Calculated properties

The reaction O-H* + HfCp(NMe2)3 → O-Hf(C5H5)(NMe2)2* + HNMe2 (HfCp(NMe2)3 = (cyclopentadienyl)tris(dimethylamido)hafnium) on hydroxylated SiO2(101) in the α-cristobalite phase with 4.9 single (Q³) silanol sites per nm² (1.63 nm² cell) was studied in r2SCAN+rVV10 (remark: not checked against measurements), where its reaction energy before product desorption, relative to the separated reactants equals -2.26 eV, its ΔE_rxn (separated reactants → separated products) equals -1.55 eV and its desorption energy E_des of the gas-phase product equals 0.71 eV. The reaction O-H* + MoCl5 → O-MoCl4* + HCl at a full inhibitor layer of trimethoxy(propyl)silane (bound by Si(nPr)(OMe)3 + H* → SiC5H13O2* + CH4O; 2.5 per nm²) on a-HfO2 slab with 6.7 surface OH per nm² (1.19 nm² cell, gas at 10 Pa) was studied in transition-state theory on optB88-vdW//r2SCAN+rVV10 (remark: not checked against measurements; from a constrained structure, not a true saddle; one patch of a glass that a learned potential made; other bonds change too; the true top may be higher; with estimated vibrations), where its log10 of the net rate per site in s⁻¹ at 250 °C, ignoring competing reactions equals -12.9, its log10 of the net rate per site in s⁻¹ at 400 °C, ignoring competing reactions equals -10.5 and its log10 of the net rate per site in s⁻¹ at 550 °C, ignoring competing reactions equals -8.9.